Calculated properties

ordered Si0.5Ge0.5 [Imm2]; PET-OMAD-S (machine-learned potential); frequency of the lowest Γ-point optical mode (negative values denote imaginary frequencies): 93.93 1/cm
B2AsSb [P-4m2]; DFT (r2SCAN); frequency of the lowest Γ-point optical mode (negative values denote imaginary frequencies): 161.2 1/cm
galena (lead monosulfide) [Fm-3m], +1.5% biaxial strain parallel to (001), zero out-of-plane strain; DFT-PBE; frequency of the lowest Γ-point optical mode (negative values denote imaginary frequencies): -33.88 1/cm
RbCaCl3 [Pm-3m]; DFT-PBE; frequency of the lowest Γ-point optical mode (negative values denote imaginary frequencies): 13.94 1/cm
AlGa2PAs2 [P3m1]; r2SCAN+D3(BJ)-ATM; frequency of the lowest Γ-point optical mode (negative values denote imaginary frequencies): 63.89 1/cm; ⟨ε_∞⟩: 9.611
Nb2SiN [P4/mmm]; DFT-PBE; frequency of the lowest Γ-point optical mode (negative values denote imaginary frequencies): -166.0 1/cm
ordered K0.5Li0.5Te [P6_3/mmc], at a pressure of 6 GPa; AM05; frequency of the lowest Γ-point optical mode (negative values denote imaginary frequencies): -29.85 1/cm
Zr4CAs4 [I4/mmm], (001)-plane biaxial strain: -2.4%; DFT-PBEsol; frequency of the lowest Γ-point optical mode (negative values denote imaginary frequencies): -81.62 1/cm
In3PAs2 [Imm2]; DFT (LDA); frequency of the lowest Γ-point optical mode (negative values denote imaginary frequencies): 52.56 1/cm
aluminium antimonide (AlSb) [Pmmn], (100)-plane biaxial strain: +0.8%; SevenNet-0 (machine-learned potential) (remark: doubtful); frequency of the lowest Γ-point optical mode (negative values denote imaginary frequencies): -52.60 1/cm
In4N2PSb [Cm]; PET-OMat-S (machine-learned potential); frequency of the lowest Γ-point optical mode (negative values denote imaginary frequencies): 35.25 1/cm
WS3 [Pm-3m], +3% biaxial strain in the (001) plane; DFT (r2SCAN) (remark: doubtful); frequency of the lowest Γ-point optical mode (negative values denote imaginary frequencies): -147.1 1/cm
ordered Mg0.5Zn0.5O [P3m1]; RPBE; frequency of the lowest Γ-point optical mode (negative values denote imaginary frequencies): 133.9 1/cm
trigonal tellurium [P3_121], (0001)-plane biaxial strain: +1%; DFT-PBE; frequency of the lowest Γ-point optical mode (negative values denote imaginary frequencies): 81.79 1/cm
Al3GaN4 [Pm-3m], at 16 GPa; SCAN (remark: doubtful); frequency of the lowest Γ-point optical mode (negative values denote imaginary frequencies): 264.6 1/cm
CdCl2-type nickelous chloride, (0001)-plane biaxial strain: -2%; vdW-DF-C09; frequency of the lowest Γ-point optical mode (negative values denote imaginary frequencies): 180.0 1/cm
ordered Mg0.25Zn0.75O [P3m1], -1% strain applied along the [0001] axis; DFT-PBEsol; frequency of the lowest Γ-point optical mode (negative values denote imaginary frequencies): 76.86 1/cm
Sn2CdSeTe2 [P3m1]; DFT-PBE; frequency of the lowest Γ-point optical mode (negative values denote imaginary frequencies): 13.33 1/cm
SnSi2Ge3 [I-4m2], (001)-plane biaxial strain: -0.75%; PET-OMat-S (machine-learned potential); frequency of the lowest Γ-point optical mode (negative values denote imaginary frequencies): 61.51 1/cm
zinc monoxide (ZnO), +0.8% strain applied along the [1-100] axis; r2SCAN+D3(BJ)-ATM; frequency of the lowest Γ-point optical mode (negative values denote imaginary frequencies): 91.29 1/cm
ZnS2 [Pa-3]; DFT-PBEsol; frequency of the lowest Γ-point optical mode (negative values denote imaginary frequencies): 74.52 1/cm
Mo2Se2TeS, two-dimensional crystal; DFT-PBE; frequency of the lowest Γ-point optical mode (negative values denote imaginary frequencies): 95.69 1/cm
AuNaSe [P4/nmm]; DFT-PBE; frequency of the lowest Γ-point optical mode (negative values denote imaginary frequencies): -85.51 1/cm
Pt2Ni [Fm-3m]; EAM (force field); frequency of the lowest Γ-point optical mode (negative values denote imaginary frequencies): 126.4 1/cm